Relaxed structures from a DFT study of these cases:
- an O vacancy with added H near the interface of amorphous HfO2 on amorphous SiO2
- an O vacancy near the interface of amorphous HfO2 on amorphous SiO2

They can include metastable forms and reference structures, such as a clean host or a free molecule. Learned potentials proposed many of the starting structures, and made any amorphous part.

A periodic cell (Hf40O149Si35, charge -2), relaxed in r2SCAN:
224
Lattice="11 0 0 0 11 0 0 0 24.3671" pbc="T T T"
O 7.041 3.665 0.063
Si 8.024 2.356 0.173
Hf 8.054 7.355 0.19
Hf 3.293 10.754 0.251
O 0.777 8.663 0.512
O 1.216 3.257 0.568
O 7.063 1.217 0.877
Hf 4.331 7.599 0.953
O 9.34 2.794 1.054
Hf 10.611 4.64 1.157
O 1.572 0.261 1.273
O 8.738 5.732 1.349
O 6.254 8.023 1.269
Hf 10.8 10.283 1.315
O 9.054 8.68 1.474
Hf 7.318 10.101 1.535
O 3.953 0.886 1.868
O 3.455 9.29 1.875
O 9.089 0.164 1.992
Hf 2.211 2.121 2.115
O 0.619 5.918 2.313
O 4.15 3.345 2.48
O 3.413 6.718 2.5
Hf 5.65 1.951 2.681
O 7.403 2.945 2.904
O 5.852 10.83 2.908
O 0.249 1.584 2.982
O 0.234 9.141 3.012
Hf 9.304 1.913 3.134
Hf 7.855 4.922 3.07
O 9.821 4.152 3.207
Hf 1.635 7.633 3.304
O 1.659 3.599 3.423
O 5.912 5.44 3.447
O 7.631 9.266 3.38
Hf 3.709 10.474 3.526
Hf 9.391 8.327 3.596
Hf 3.93 5.029 3.663
O 2.574 1.056 3.953
O 8.243 6.678 4.053
O 8.269 0.633 4.409
Hf 0.359 5.051 4.379
O 10.942 7.132 4.521
O 2.767 8.815 4.474
O 5.419 1.74 4.628
O 2.203 6.027 4.639
Hf 6.685 10.226 4.88
Hf 1.151 2.07 5.033
O 10.03 2.414 5.188
O 4.697 10.259 5.211
O 3.884 3.916 5.333
O 7.611 4.439 5.268
O 6.156 8.289 5.347
Hf 6.617 6.35 5.44
O 9.32 9.041 5.491
O 0.322 0.228 5.647
O 4.568 6.319 5.587
O 1.272 3.95 5.846
O 10.117 5.334 6.037
Hf 9.271 0.36 6.155
Hf 4.167 8.417 6.171
Hf 4.489 2.248 6.353
Hf 8.976 3.674 6.506
O 2.463 1.701 6.626
Hf 9.889 7.29 6.601
Hf 2.78 5.229 6.654
O 7.368 10.654 6.739
O 7.881 6.737 6.971
O 8.419 1.857 7.174
O 0.68 8.16 7.174
O 2.95 9.877 7.178
Hf 1.006 10.148 7.158
O 4.963 0.628 7.498
O 3.179 7.084 7.506
O 6.003 2.918 7.586
O 9.967 10.364 7.8
O 5.136 8.771 7.892
O 3.464 3.734 7.954
O 1.257 5.53 8.013
O 0.032 2.997 8.059
Hf 6.839 0.982 8.269
O 8.826 4.338 8.385
O 5.621 5.758 8.442
Hf 1.839 2.299 8.539
O 9.866 6.838 8.622
O 1.125 0.383 8.74
Hf 4.028 10.457 8.918
Hf 7.841 6.068 9.028
Hf 1.658 7.394 8.98
Hf 5.211 3.933 9.233
Hf 10.743 4.682 9.226
Hf 4.822 7.437 9.347
O 3.445 1.407 9.518
O 3.117 8.742 9.561
O 6.063 10.48 9.568
O 8.46 1.05 9.679
O 6.877 7.647 9.811
O 0.396 8.868 9.806
Hf 10.259 10.63 9.794
O 6.007 2.153 10.1
O 3.286 6.238 10.074
O 6.978 4.509 10.186
O 1.423 3.531 10.308
O 0.758 6.103 10.469
Hf 8.026 2.819 10.647
O 8.988 9.236 10.623
O 9.882 3.553 10.856
Hf 10.119 7.445 10.854
O 4.025 3.813 10.97
Hf 7.021 9.386 10.97
O 10.922 0.84 11.167
O 5.045 8.405 11.283
O 3.924 10.717 11.337
Hf 4.23 1.781 11.415
Hf 2.47 5.113 11.476
Hf 0.315 2.584 11.882
Si 4.153 9.389 12.221
O 7.243 10.913 12.191
O 2.416 1.974 12.382
O 7.891 2.42 12.533
O 0.28 7.573 12.495
O 7.212 8.235 12.9
O 5.425 1.667 12.976
O 0.95 4.367 13.023
Si 8.47 7.088 13.044
O 2.859 8.749 12.954
Si 6.97 1.205 13.1
O 3.386 5.917 13.071
O 5.154 9.727 13.489
O 0.344 1.906 13.797
Si 1.881 1.477 13.864
O 7.722 5.862 13.912
Si 10.977 7.561 14.065
Si 6.17 8.634 14.115
O 2.069 10.916 14.05
O 9.387 7.789 14.271
Si 2.245 9.362 14.33
O 9.637 4.195 14.409
Si 4.285 6.046 14.387
O 5.363 7.276 14.409
Si 0.227 4.601 14.493
O 7.406 0.892 14.629
O 5 4.599 14.612
O 0.408 6.176 14.789
O 0.851 8.723 14.777
O 2.813 2.221 14.935
Si 8.33 4.909 15.063
O 7.052 9.331 15.292
O 3.273 9.209 15.578
O 7.206 3.891 15.692
Si 7.666 10.788 15.747
O 3.507 6.319 15.811
O 0.73 3.885 15.87
Si 5.602 3.908 15.949
O 9.226 10.852 16.233
O 5.004 2.428 16.272
Si 3.454 1.988 16.39
O 8.854 5.763 16.351
O 0.348 1.39 16.831
O 3.208 0.483 16.888
Si 3.367 9.898 17.024
O 6.859 0.202 17.085
Si 0.943 2.902 17.123
O 5.051 4.762 17.24
Si 4.293 6.205 17.225
Si 10.044 0.604 17.418
O 2.542 2.867 17.41
O 5.539 7.223 17.433
O 4.801 9.69 17.677
Si 8.942 5.749 17.947
O 2.363 9.144 18.047
O 9.183 1.736 18.224
Si 6.168 10.297 18.201
O 3.239 6.585 18.398
O 0.224 3.377 18.505
O 8.774 4.259 18.53
O 10.292 6.472 18.462
O 7.045 9.003 18.622
O 10.424 10.525 18.573
O 7.759 6.535 18.651
Si 6.503 7.48 18.703
Si 9.712 3.059 19.006
Si 2.623 7.928 19.095
O 5.943 0.205 19.504
O 1.238 7.544 19.754
Si 10.69 7.179 19.858
O 5.803 7.126 20.115
Si 9.911 10.167 20.071
O 9.885 8.556 20.184
O 3.595 8.448 20.302
O 8.436 10.751 20.377
O 9.629 2.908 20.629
Si 7.022 0.475 20.664
O 7.192 2.067 20.776
O 10.456 6.143 21.089
O 10.915 10.863 21.145
Si 4.668 7.581 21.164
Si 8.331 2.86 21.604
O 3.878 6.299 21.756
O 7.764 4.323 21.98
O 6.383 10.933 22.029
O 5.415 8.486 22.299
Si 0.416 0.3 22.616
O 0.96 1.849 22.6
Si 10.659 6.568 22.649
O 1.022 7.51 22.566
O 5.186 4.242 22.682
O 2.584 4.096 22.785
Si 3.851 5.142 22.912
O 1.726 10.262 22.941
O 8.561 2.063 23.012
Si 6.146 9.73 23.049
Si 6.68 4.635 23.161
O 9.414 7.429 23.154
Si 1.96 2.776 23.515
Si 1.601 8.652 23.518
O 6.771 6.162 23.59
O 10.828 5.331 23.683
O 7.514 9.345 23.832
O 10.409 10.967 23.803
O 3.184 8.585 23.858
O 3.098 1.756 24.05
O 3.915 5.905 24.325
O 5.238 10.284 24.276

A periodic cell (Hf40O149Si35, charge -1, net moment 1 μB), relaxed in r2SCAN:
224
Lattice="11 0 0 0 11 0 0 0 24.3671" pbc="T T T"
O 7.038 3.643 0.079
Si 8.037 2.345 0.174
Hf 8.031 7.349 0.169
Hf 3.262 10.718 0.283
O 0.792 8.602 0.502
O 1.177 3.274 0.578
O 7.087 1.196 0.89
Hf 4.327 7.569 0.959
O 9.345 2.794 1.064
Hf 10.594 4.658 1.151
O 1.527 0.234 1.329
O 8.713 5.728 1.336
O 6.245 8.024 1.279
Hf 10.788 10.204 1.269
O 9.051 8.664 1.469
Hf 7.344 10.089 1.544
O 3.949 0.842 1.886
O 3.429 9.26 1.895
O 9.141 0.162 2.006
Hf 2.234 2.129 2.092
O 0.582 5.945 2.334
O 4.191 3.296 2.413
O 3.397 6.693 2.506
Hf 5.676 1.911 2.653
O 7.417 2.922 2.912
O 5.862 10.799 2.903
O 0.297 1.728 3.042
Hf 7.817 4.911 3.038
O 0.226 9.105 3.011
Hf 9.321 1.921 3.131
O 9.811 4.165 3.216
Hf 1.649 7.629 3.311
O 1.824 3.711 3.379
O 5.871 5.411 3.442
O 7.66 9.264 3.395
Hf 3.698 10.468 3.537
Hf 3.837 4.938 3.596
Hf 9.394 8.293 3.598
O 2.591 1.075 3.964
O 8.228 6.653 4.035
O 8.282 0.628 4.411
Hf 0.351 5.057 4.374
O 2.754 8.818 4.503
O 5.439 1.716 4.612
O 10.935 7.118 4.572
O 2.197 6.034 4.653
Hf 6.69 10.224 4.878
Hf 1.155 2.066 5.036
O 10.011 2.418 5.214
O 4.7 10.256 5.216
O 3.924 3.932 5.334
O 7.566 4.427 5.255
O 6.161 8.286 5.349
Hf 6.569 6.332 5.393
O 9.323 8.986 5.515
O 4.552 6.342 5.64
O 0.326 0.239 5.657
O 1.286 3.944 5.818
O 10.111 5.307 6.061
Hf 9.269 0.388 6.159
Hf 4.172 8.422 6.178
Hf 4.509 2.236 6.32
Hf 8.922 3.683 6.485
O 2.489 1.701 6.63
Hf 2.807 5.242 6.63
Hf 9.887 7.272 6.603
O 7.376 10.658 6.738
O 7.865 6.681 6.957
O 8.416 1.865 7.192
O 0.641 8.145 7.224
O 2.941 9.868 7.189
Hf 0.999 10.136 7.159
O 4.962 0.625 7.498
O 3.181 7.088 7.535
O 6.004 2.915 7.576
O 9.971 10.382 7.805
O 5.132 8.779 7.912
O 0.078 2.976 8.046
O 3.465 3.751 7.958
O 1.255 5.542 7.99
Hf 6.832 0.976 8.267
O 8.829 4.314 8.406
O 5.626 5.756 8.446
Hf 1.888 2.272 8.543
O 1.153 0.359 8.747
O 9.799 6.755 8.706
Hf 4.027 10.458 8.922
Hf 7.745 6.053 8.971
Hf 1.67 7.385 8.994
Hf 10.788 4.633 9.141
Hf 5.198 3.91 9.231
Hf 4.804 7.445 9.36
O 3.483 1.424 9.527
O 3.107 8.747 9.577
O 6.063 10.489 9.576
O 8.474 1.046 9.673
O 6.878 7.642 9.81
O 0.378 8.855 9.821
Hf 10.242 10.66 9.79
O 6.028 2.166 10.095
O 3.266 6.242 10.081
O 6.979 4.525 10.184
O 1.418 3.536 10.289
O 0.721 6.091 10.464
Hf 8.043 2.826 10.619
O 8.992 9.248 10.632
O 9.866 3.678 10.848
Hf 10.148 7.487 10.861
O 4.027 3.816 10.972
Hf 7.017 9.391 10.978
O 10.899 0.915 11.123
O 5.041 8.414 11.276
O 3.918 10.726 11.342
Hf 4.229 1.785 11.444
Hf 2.475 5.107 11.493
Hf 0.287 2.64 11.88
Si 4.149 9.394 12.224
O 7.261 10.915 12.186
O 2.403 2.005 12.371
O 7.939 2.413 12.502
O 0.277 7.62 12.491
O 7.208 8.227 12.89
O 5.463 1.688 12.965
O 0.96 4.393 13.019
Si 8.454 7.075 13.05
O 2.857 8.752 12.956
Si 7.006 1.214 13.092
O 3.396 5.924 13.067
O 5.164 9.734 13.477
O 0.328 1.929 13.775
Si 1.863 1.492 13.852
O 7.711 5.851 13.907
O 2.05 10.928 14.006
Si 10.973 7.585 14.067
Si 6.175 8.642 14.115
O 9.379 7.791 14.254
Si 2.237 9.382 14.326
O 9.643 4.21 14.382
Si 4.291 6.052 14.39
O 5.365 7.286 14.409
Si 0.229 4.621 14.494
O 7.436 0.904 14.619
O 5.005 4.603 14.602
O 0.413 6.198 14.772
O 0.838 8.75 14.774
O 2.801 2.22 14.926
Si 8.329 4.896 15.058
O 7.069 9.344 15.275
O 3.264 9.235 15.567
O 7.207 3.874 15.674
Si 7.688 10.797 15.741
O 3.509 6.321 15.809
O 0.728 3.905 15.865
Si 5.602 3.903 15.94
O 9.248 10.857 16.221
O 4.996 2.425 16.254
O 8.856 5.75 16.34
Si 3.444 1.992 16.386
O 0.352 1.41 16.818
O 3.185 0.491 16.891
Si 3.367 9.908 17.024
O 6.883 0.207 17.078
Si 0.943 2.92 17.122
O 5.062 4.763 17.229
Si 4.291 6.2 17.227
Si 10.057 0.612 17.412
O 2.544 2.888 17.398
O 5.523 7.232 17.44
O 4.814 9.714 17.647
Si 8.937 5.744 17.94
O 2.382 9.132 18.046
O 9.193 1.737 18.224
Si 6.179 10.306 18.191
O 10.289 6.468 18.447
O 3.232 6.563 18.399
O 0.223 3.392 18.502
O 8.767 4.257 18.529
O 7.753 6.537 18.63
O 7.041 9.005 18.622
O 10.442 10.529 18.561
Si 6.499 7.482 18.703
Si 9.712 3.063 19.006
Si 2.625 7.913 19.095
O 5.956 0.216 19.493
O 1.233 7.538 19.744
Si 10.685 7.176 19.842
O 5.811 7.118 20.12
Si 9.924 10.165 20.056
O 9.882 8.555 20.165
O 3.594 8.425 20.308
O 8.455 10.762 20.369
O 9.634 2.913 20.63
Si 7.035 0.474 20.656
O 7.198 2.066 20.786
O 10.436 6.142 21.074
O 10.942 10.845 21.13
Si 4.672 7.564 21.169
Si 8.339 2.856 21.608
O 3.889 6.281 21.772
O 7.767 4.315 22.001
O 6.396 10.919 22.017
O 5.415 8.472 22.307
O 1.013 7.503 22.537
Si 0.423 0.277 22.607
O 0.964 1.826 22.614
Si 10.643 6.57 22.631
O 5.181 4.21 22.697
O 2.579 4.075 22.798
Si 3.85 5.118 22.921
O 8.576 2.058 23.019
Si 6.127 9.733 23.045
O 1.734 10.243 22.959
O 9.399 7.434 23.144
Si 6.672 4.611 23.172
Si 1.931 2.776 23.538
Si 1.612 8.618 23.502
O 6.749 6.141 23.603
O 10.815 5.343 23.679
O 7.489 9.35 23.85
O 10.403 10.924 23.778
O 3.189 8.552 23.865
O 3.041 1.766 24.157
O 5.196 10.305 24.245
O 3.913 5.874 24.341

A periodic cell (HHf40O149Si35, net moment 1 μB), relaxed in r2SCAN:
225
Lattice="11 0 0 0 11 0 0 0 24.3671" pbc="T T T"
O 7.041 3.647 0.096
Si 8.041 2.35 0.183
Hf 8.032 7.353 0.161
Hf 3.266 10.709 0.281
O 0.804 8.595 0.508
O 1.182 3.278 0.581
O 7.089 1.197 0.894
Hf 4.335 7.56 0.957
O 9.347 2.797 1.078
Hf 10.598 4.656 1.149
O 1.532 0.226 1.342
O 8.717 5.729 1.334
O 6.249 8.031 1.284
Hf 10.792 10.198 1.266
O 9.054 8.661 1.466
Hf 7.341 10.082 1.537
O 3.952 0.834 1.888
O 3.427 9.248 1.898
O 9.143 0.157 2.006
Hf 2.236 2.122 2.084
O 0.579 5.943 2.346
O 4.191 3.29 2.413
O 3.397 6.682 2.506
Hf 5.679 1.903 2.636
O 7.415 2.918 2.918
O 5.863 10.789 2.9
O 0.295 1.727 3.045
Hf 7.817 4.906 3.02
O 0.225 9.091 3.012
Hf 9.318 1.914 3.126
O 9.806 4.166 3.224
Hf 1.649 7.62 3.303
O 1.822 3.702 3.389
O 5.869 5.408 3.444
O 7.66 9.253 3.393
Hf 3.696 10.462 3.53
Hf 3.833 4.929 3.591
Hf 9.391 8.278 3.58
O 2.595 1.073 3.968
O 8.229 6.639 4.04
O 8.275 0.62 4.411
Hf 0.345 5.05 4.377
O 2.747 8.807 4.509
O 5.444 1.699 4.601
O 10.925 7.109 4.586
O 2.193 6.026 4.659
Hf 6.687 10.212 4.867
Hf 1.15 2.063 5.022
O 10 2.414 5.219
O 4.696 10.243 5.212
O 3.921 3.921 5.339
O 7.547 4.416 5.261
Hf 6.56 6.318 5.378
O 6.155 8.274 5.35
O 9.32 8.972 5.508
O 0.314 0.235 5.642
O 4.543 6.33 5.641
O 1.281 3.935 5.832
O 10.108 5.293 6.073
Hf 9.261 0.392 6.151
Hf 4.166 8.407 6.16
Hf 4.504 2.209 6.29
Hf 8.905 3.678 6.476
O 2.484 1.679 6.624
Hf 2.803 5.224 6.624
Hf 9.873 7.269 6.574
O 7.373 10.646 6.735
O 7.862 6.665 6.955
Hf 0.988 10.12 7.128
O 8.408 1.859 7.2
O 0.616 8.128 7.245
O 2.929 9.843 7.179
O 4.95 0.607 7.49
O 3.171 7.071 7.541
O 5.994 2.891 7.56
O 9.972 10.366 7.795
O 5.109 8.767 7.914
O 3.45 3.733 7.966
O 1.248 5.522 8.021
O 0.079 2.937 8.064
Hf 6.818 0.955 8.251
O 8.834 4.298 8.415
O 5.603 5.734 8.439
Hf 1.899 2.24 8.529
O 1.16 0.318 8.737
O 9.769 6.739 8.739
Hf 4.002 10.437 8.898
Hf 7.711 6.031 8.957
Hf 1.662 7.365 8.988
Hf 10.795 4.587 9.135
Hf 5.192 3.877 9.209
Hf 4.78 7.423 9.345
O 3.482 1.403 9.53
O 3.084 8.729 9.589
O 6.034 10.478 9.574
O 8.478 1.014 9.666
O 6.845 7.629 9.795
Hf 10.229 10.658 9.772
O 0.366 8.821 9.86
O 6.032 2.144 10.084
O 3.235 6.223 10.084
O 6.969 4.505 10.172
O 1.414 3.518 10.289
O 0.679 6.105 10.525
Hf 8.044 2.809 10.593
O 8.97 9.226 10.599
Hf 10.074 7.458 10.75
O 9.863 3.678 10.853
O 4.041 3.789 10.967
Hf 6.99 9.379 10.953
O 10.908 0.893 11.116
O 5.018 8.386 11.282
Hf 4.239 1.758 11.441
O 3.89 10.706 11.361
Hf 2.495 5.047 11.482
Hf 0.28 2.619 11.877
Si 4.146 9.377 12.227
O 7.252 10.883 12.179
H 1.26 8.163 12.346
O 2.412 1.999 12.374
O 7.951 2.385 12.473
O 0.348 7.848 12.52
O 7.233 8.206 12.867
O 5.473 1.666 12.959
O 0.975 4.376 13.003
O 3.382 5.93 13.046
Si 8.491 7.077 13.043
O 2.824 8.761 12.989
Si 7.018 1.192 13.078
O 5.156 9.699 13.479
O 0.338 1.926 13.777
Si 1.88 1.511 13.863
O 7.766 5.877 13.923
O 2.07 10.943 14.047
Si 6.194 8.617 14.1
Si 10.995 7.642 14.157
O 9.417 7.865 14.22
O 9.652 4.187 14.343
Si 4.287 6.044 14.369
O 5.382 7.261 14.378
Si 2.3 9.421 14.413
Si 0.233 4.599 14.466
O 7.46 0.89 14.6
O 4.997 4.595 14.582
O 0.414 6.199 14.686
O 2.81 2.249 14.932
O 0.909 8.75 14.865
Si 8.357 4.879 15.055
O 7.088 9.327 15.252
O 3.347 9.264 15.617
O 7.207 3.889 15.661
Si 7.685 10.79 15.736
O 3.493 6.337 15.773
O 0.729 3.933 15.855
Si 5.601 3.926 15.935
O 9.235 10.858 16.244
O 4.992 2.456 16.277
O 8.94 5.704 16.326
Si 3.439 2.023 16.402
O 0.332 1.438 16.814
O 3.17 0.52 16.896
O 6.835 0.208 17.037
Si 0.927 2.946 17.121
Si 3.371 9.946 17.088
O 5.075 4.82 17.202
Si 4.273 6.242 17.2
Si 10.047 0.631 17.426
O 2.527 2.918 17.401
O 5.472 7.312 17.407
O 4.778 9.771 17.784
Si 8.93 5.745 17.933
O 2.349 9.146 18.048
O 9.18 1.756 18.234
Si 6.188 10.348 18.216
O 3.205 6.58 18.368
O 0.198 3.431 18.487
O 10.261 6.486 18.457
O 7.705 6.554 18.51
O 8.737 4.277 18.563
O 7.051 9.036 18.608
O 10.447 10.552 18.571
Si 6.476 7.522 18.661
Si 9.699 3.084 19.018
Si 2.608 7.919 19.094
O 6.01 0.283 19.497
O 1.22 7.536 19.744
Si 10.672 7.186 19.852
O 5.81 7.139 20.084
Si 9.937 10.178 20.068
O 9.876 8.568 20.17
O 3.582 8.419 20.304
O 8.48 10.79 20.398
O 9.654 2.934 20.642
Si 7.065 0.51 20.683
O 7.218 2.1 20.819
O 10.428 6.146 21.078
O 10.973 10.84 21.134
Si 4.679 7.568 21.152
Si 8.367 2.884 21.632
O 3.914 6.277 21.763
O 7.799 4.341 22.034
O 6.404 10.938 22.026
O 5.424 8.483 22.283
O 1.019 7.5 22.538
Si 0.439 0.277 22.612
O 0.975 1.826 22.619
Si 10.648 6.57 22.634
O 5.195 4.205 22.697
O 2.591 4.073 22.796
Si 3.864 5.116 22.914
O 8.6 2.072 23.035
Si 6.13 9.739 23.037
O 1.748 10.242 22.972
O 9.405 7.435 23.146
Si 6.678 4.616 23.186
Si 1.94 2.779 23.539
Si 1.623 8.611 23.506
O 6.735 6.147 23.622
O 10.819 5.343 23.683
O 7.49 9.349 23.845
O 10.414 10.92 23.779
O 3.2 8.543 23.865
O 3.04 1.767 24.176
O 5.2 10.302 24.244
O 3.917 5.87 24.337

A periodic cell (HHf40O149Si35, net moment 1 μB), relaxed in r2SCAN:
225
Lattice="11 0 0 0 11 0 0 0 24.3671" pbc="T T T"
O 7.036 3.65 0.085
Si 8.033 2.351 0.172
Hf 8.031 7.357 0.152
Hf 3.257 10.714 0.274
O 0.795 8.6 0.502
O 1.173 3.28 0.577
O 7.083 1.204 0.897
Hf 4.332 7.571 0.947
O 9.341 2.802 1.064
Hf 10.595 4.663 1.145
O 1.529 0.231 1.339
O 8.715 5.737 1.331
O 6.248 8.031 1.28
Hf 10.785 10.203 1.261
O 9.051 8.668 1.466
Hf 7.34 10.087 1.537
O 3.95 0.842 1.88
O 3.417 9.254 1.898
O 9.14 0.166 2.005
Hf 2.233 2.127 2.074
O 0.584 5.95 2.341
O 4.192 3.298 2.402
O 3.4 6.692 2.5
Hf 5.681 1.911 2.628
O 7.412 2.934 2.912
O 5.861 10.799 2.898
O 0.293 1.743 3.037
Hf 7.813 4.921 3.017
O 0.227 9.102 3.01
Hf 9.318 1.929 3.115
O 9.805 4.178 3.218
Hf 1.654 7.633 3.295
O 1.825 3.706 3.388
O 5.867 5.426 3.444
O 7.661 9.267 3.396
Hf 3.698 10.474 3.522
Hf 3.837 4.936 3.575
Hf 9.395 8.293 3.586
O 2.595 1.082 3.96
O 8.23 6.653 4.038
O 8.273 0.64 4.405
Hf 0.348 5.065 4.37
O 2.752 8.817 4.511
O 5.449 1.714 4.598
O 10.935 7.12 4.581
O 2.203 6.037 4.652
Hf 6.691 10.233 4.868
Hf 1.157 2.087 5.01
O 9.999 2.433 5.216
O 4.7 10.26 5.206
O 3.932 3.943 5.332
O 7.542 4.434 5.257
Hf 6.569 6.338 5.383
O 6.163 8.296 5.36
O 9.329 8.984 5.511
O 0.313 0.258 5.615
O 4.555 6.354 5.658
O 1.288 3.954 5.827
Hf 9.262 0.421 6.141
O 10.109 5.305 6.065
Hf 4.175 8.431 6.153
Hf 4.518 2.236 6.289
Hf 8.899 3.699 6.471
O 2.494 1.706 6.617
Hf 2.814 5.248 6.612
Hf 9.882 7.276 6.586
O 7.379 10.67 6.738
O 7.872 6.681 6.964
Hf 0.999 10.137 7.084
O 8.409 1.881 7.199
O 0.643 8.153 7.224
O 2.937 9.879 7.154
O 4.96 0.634 7.496
O 6.005 2.923 7.559
O 3.197 7.09 7.559
O 9.985 10.387 7.775
O 5.113 8.814 7.916
O 3.468 3.762 7.964
O 1.26 5.543 7.993
O 0.084 2.948 8.067
Hf 6.826 0.985 8.258
O 8.832 4.32 8.41
Hf 1.916 2.293 8.521
O 5.644 5.781 8.469
O 1.173 0.333 8.717
O 9.814 6.751 8.72
Hf 3.977 10.466 8.887
Hf 7.765 6.072 8.982
Hf 1.639 7.383 8.977
Hf 10.796 4.618 9.125
Hf 5.216 3.912 9.225
Hf 4.762 7.441 9.307
O 3.48 1.426 9.528
O 3.047 8.757 9.555
O 6.008 10.521 9.621
O 8.503 1.027 9.66
Hf 10.319 10.723 9.727
O 6.944 7.741 9.79
O 0.273 8.843 9.839
O 6.054 2.175 10.065
O 3.246 6.25 10.08
O 6.993 4.54 10.186
O 1.436 3.542 10.288
O 0.714 6.08 10.484
Hf 8.065 2.832 10.588
O 9.881 3.694 10.842
Hf 10.186 7.417 10.905
O 4.051 3.808 10.97
Hf 6.829 9.373 11.015
O 9.037 9.382 10.96
O 10.943 0.928 11.104
O 4.968 8.372 11.241
O 3.866 10.701 11.337
Hf 4.226 1.77 11.435
Hf 2.502 5.096 11.5
H 9.019 9.887 11.804
Hf 0.302 2.664 11.884
Si 4.086 9.367 12.209
O 7.43 10.857 12.217
O 2.421 2.012 12.38
O 7.978 2.395 12.465
O 0.291 7.618 12.525
O 5.521 1.596 12.889
O 7.199 8.167 12.874
O 0.967 4.397 13.024
O 2.841 8.717 12.988
Si 7.076 1.18 13.07
O 3.411 5.908 13.073
Si 8.457 7.03 13.062
O 5.212 9.704 13.366
O 0.331 1.923 13.761
Si 1.865 1.48 13.852
O 7.712 5.821 13.922
O 2.026 10.908 13.973
Si 10.967 7.576 14.103
Si 6.18 8.618 14.102
O 9.368 7.791 14.252
O 9.648 4.19 14.38
Si 4.293 6.036 14.408
O 5.35 7.288 14.416
Si 2.223 9.376 14.35
Si 0.231 4.607 14.505
O 7.461 0.916 14.613
O 5.018 4.592 14.614
O 0.402 6.185 14.792
O 0.829 8.742 14.813
O 2.808 2.184 14.933
Si 8.335 4.866 15.074
O 7.064 9.357 15.238
O 3.283 9.255 15.561
O 7.212 3.847 15.687
Si 7.691 10.802 15.738
O 3.508 6.305 15.821
O 0.736 3.885 15.863
Si 5.607 3.888 15.957
O 9.247 10.847 16.221
O 4.996 2.41 16.258
O 8.869 5.727 16.344
Si 3.445 1.978 16.401
O 0.352 1.397 16.819
O 3.181 0.482 16.915
Si 3.373 9.9 17.037
O 6.87 0.203 17.062
Si 0.944 2.906 17.13
O 5.067 4.749 17.24
Si 4.293 6.185 17.243
Si 10.058 0.6 17.417
O 2.545 2.883 17.401
O 5.521 7.223 17.442
O 4.818 9.703 17.656
Si 8.939 5.731 17.947
O 2.382 9.105 18.034
O 9.192 1.726 18.225
Si 6.186 10.301 18.189
O 3.235 6.545 18.414
O 10.289 6.459 18.448
O 0.221 3.382 18.503
O 8.764 4.246 18.538
O 7.751 6.526 18.622
O 7.056 9.001 18.601
O 10.439 10.516 18.563
Si 6.504 7.482 18.7
Si 9.711 3.051 19.011
Si 2.626 7.899 19.099
O 5.965 0.211 19.488
O 1.232 7.532 19.747
Si 10.684 7.169 19.842
O 5.821 7.133 20.122
Si 9.921 10.155 20.06
O 9.879 8.545 20.169
O 3.593 8.423 20.308
O 8.454 10.754 20.379
O 9.637 2.902 20.635
Si 7.036 0.472 20.657
O 7.198 2.064 20.786
O 10.438 6.133 21.074
O 10.943 10.838 21.13
Si 4.676 7.567 21.168
Si 8.338 2.854 21.608
O 3.895 6.281 21.769
O 7.771 4.313 22.004
O 6.385 10.924 22.017
O 5.411 8.473 22.314
O 1.017 7.501 22.535
Si 0.422 0.28 22.602
O 0.962 1.829 22.611
Si 10.647 6.57 22.626
O 5.181 4.208 22.698
O 2.579 4.078 22.798
Si 3.852 5.119 22.916
O 8.571 2.055 23.022
Si 6.123 9.737 23.044
O 1.734 10.247 22.963
O 9.405 7.438 23.139
Si 6.671 4.612 23.17
Si 1.927 2.781 23.532
Si 1.612 8.618 23.499
O 6.748 6.143 23.603
O 10.816 5.349 23.682
O 7.489 9.356 23.846
O 10.405 10.929 23.778
O 3.19 8.557 23.864
O 3.029 1.769 24.168
O 3.915 5.876 24.339
O 5.197 10.304 24.255
